Computed values

- D022 NbAl3 in I4/mmm, +2.25% biaxial strain in the (001) plane: DFT (PBEsol) out-of-plane strain normal to (001) -0.817 %
- chalcopyrite CuInS2 in I-42d, -2% biaxial strain in the (001) plane: DFT (PBE) out-of-plane strain normal to (001) 2.561 %
- NaS2Sm in P4/mmm, -2.4% biaxial strain in the (001) plane: DFT (PBE) out-of-plane strain normal to (001) 0.561 %
- BaCs2I6Sn in P4/m, +1% biaxial strain in the (001) plane: DFT (PBEsol) out-of-plane strain normal to (001) -0.370 %